iron aluminum silicide Fe3Al2Si in P-3m1, No. 164 | r²SCAN | colour CIELAB (a*): 4 | colour CIELAB (C*): 9
SmRh4B4 in P42/nmc | r²SCAN | colour CIELAB (a*): 2
Y4Rh3Ir in P4/mmm | r²SCAN | colour CIELAB (a*): 7
rock-salt TaC in Fm-3m, No. 225 | r²SCAN | colour CIELAB (a*): -1
cobalt rhodium arsenide CoRhAs in Pnma, No. 62 | r²SCAN | colour CIELAB (a*): 1
YbAgGe in P-62m | r²SCAN | colour CIELAB (a*): 1 | colour CIELAB (b*): -1
Yb-Ir compound YbIr2 in Fd-3m, No. 227 | r²SCAN | colour CIELAB (L*): 87 | colour CIELAB (a*): -1 | colour CIELAB (b*): 1 | colour CIELAB (C*): 1